(010)-oriented CdZn2Se3 surface (space group Imm2, orthorhombic), 18.7 Å film / DFT-PBE / calculated energy gap 1.19 eV
Na2AlGaF8 (space group Amm2) / DFT-PBEsol / average electron effective mass 0.61 m_e
Ge3C (space group P-4m2, tetragonal), B_C center, 1 in 8 / PET-OMat-S (machine-learned potential) / substitution energy E_sub -1.28 eV
Mg2CdZnO4 (space group Amm2), (010) surface, 16.0 Å film / HSE06@PBE / valence band maximum below the vacuum level 7.04 eV
HfVS4 (space group C2/m, monoclinic), nanosheet, 1 layer / PBE+D3(BJ) / mean nearest-neighbour distance 2.419 Å / thickness between the outermost atoms 2.979 Å / a-axis lattice constant 3.420 Å / cell length b 5.938 Å
Li3Sb (space group Pm-3m, cubic) / optB88-vdW / D(E) averaged from about 0.2 eV below to about 0.2 eV above E_F 0.454 states/eV per atom
Zn3Cd2S3Se2 (space group Cm, monoclinic) / DFT-PBE / V/N 23.7 Å³ per atom
RuRh2CoAl4 (space group P4mm) / DFT-PBEsol / lowest zone-center optical phonon frequency (negative if imaginary) 100.7 cm^-1